r2SCAN predicts that Pt7GaGe2 (space group I4/mmm) has a calculated band gap with spin-orbit coupling of 0.00 eV.
r2SCAN predicts that Ba2Cu(PO4)2 (space group C2/m) has an energy above hull of 0.0 meV/atom, a cohesive energy of 5.56 eV/atom and a density of 4.21 g/cm³.
r2SCAN gives Na2CrTiSe4 (space group P2/m) a calculated band gap of 0.0 eV.
r2SCAN predicts that Hf2ZrNi9 (space group P4/mmm) has a permittivity at 633 nm (ε1) of 17 and a permittivity at 633 nm (ε2) of 40.
r2SCAN gives RhPS (space group Pca2_1) an electron density of states mass of 1.6 m_e, an effective density of conduction states at 300 K of 5.1e+19 per cm³, a distance to the next conduction band of 0.06 eV, a hole mass of 0.67 m_e, a hole density of states mass of 2.6 m_e and an effective density of valence states at 300 K of 1.1e+20 per cm³.
r2SCAN gives EuRhH5 (space group P2_12_12_1) a nearest neighbours (Rh–H) of 1.60 Å and a nearest neighbours (Eu–H) of 2.36 Å.
r2SCAN gives Ho2O2(CN2) (space group P-3m1) a bulk over shear modulus of 4.79, a longitudinal sound speed of 5.01 km/s, a transverse sound speed of 2.02 km/s, a mean sound speed of 2.29 km/s, a Debye temperature of 286 K and a minimum lattice thermal conductivity of 0.88 W/(m K).
r2SCAN+rVV10 shifted to the HSE06 gap gives Cs2CoSe2 (space group Ibam) an onset of direct absorption at 1 per μm of 3.27 eV, a calculated onset above band gap of 0.08 eV, an onset of direct absorption at 10 per μm of 3.30 eV, a direct absorption at 589 nm of 0.00 per μm and an efficiency of an ideal solar cell 0.5 μm thick by direct absorption of 2.4 %.
r2SCAN gives CoNiZnGe (space group F-43m) a unscreened plasma energy of free electrons of 6.14 eV, a lowest plasmon of 18.74 eV, a sunlight absorbed by an opaque piece of 44 %, a daylight through a 10 nm film of 29 % and a mean interband ε2 from 800 to 2500 nm of 9.7.
r2SCAN gives YNiGa2Al2 (space group Cmcm) a field gradient Vzz (Al) of 2.41 ×10²¹ V/m², a field gradient's asymmetry (Al) of 0.66, a quadrupole coupling size (Al) of 8.55 MHz and a highest NQR line (Al) of 2.40 MHz.
r2SCAN gives Y2Rh5GeB2 (space group P4/mbm) an interband ε2 (0.5 eV) of 58, an interband ε2 (0.75 eV) of 48, an interband ε2 (1 eV) of 31, an interband ε2 (1.25 eV) of 24, an interband ε2 (1.5 eV) of 19 and an interband ε2 (2 eV) of 18.
r2SCAN predicts that La6MgZn5 (space group Immm) has a volume of 27 Å³/atom.